First-principles data

We ran SevenNet-0 (machine-learned potential) on Ba2ZrNbO6 in P4/mmm and found that its ΔH_f is -3.02 eV atom⁻¹.
When Zr3NbC4 in Pm-3m is calculated with DFT (r2SCAN), the ΔH_f is -0.97 eV atom⁻¹.
When HfSSe in P-6m2 is calculated with PBE+D3(BJ), the ΔH_f is -1.32 eV atom⁻¹.
We ran DFT-PBE on ordered SrHf0.5Ti0.5O3 in I4/m and found that its ΔH_f is -3.38 eV atom⁻¹.
We ran DFT-PBEsol on SrCaFeBiO6 in F-43m (remark: not the ground state) and found that its ΔH_f is -1.87 eV atom⁻¹.
When CuIn2O4 in Fd-3m is calculated with DFT (LDA) (remark: doubtful: it includes the strain energy of another functional's geometry), the ΔH_f is -1.36 eV atom⁻¹.
We ran DFT-PBE on Li2Zn4PtNi in R-3m and found that its ΔH_f is -0.40 eV atom⁻¹.
We ran LAK on Ga2CO in P3m1 (remark: doubtful: it includes the strain energy of another functional's geometry) and found that its ΔH_f is -0.63 eV atom⁻¹.
We ran DFT-PBEsol on ordered Sn0.5Si0.5O2 in C2 and found that its ΔH_f is -2.10 eV atom⁻¹.
We ran PBE+D3(BJ) on In3Sn2 in Fmmm (remark: doubtful: it includes the strain energy of another functional's geometry) and found that its ΔH_f is -0.02 eV atom⁻¹.
When NaCl-type aluminum phosphide is calculated with DFT (LDA), the ΔH_f is -0.38 eV atom⁻¹. As measured, AlP (F-43m) has a formation enthalpy of -166.5 kJ/mol (single crystal, 298 K).
When FeAu7 in I4/mmm is calculated with PET-OMat-S (machine-learned potential), the ΔH_f is 0.09 eV atom⁻¹.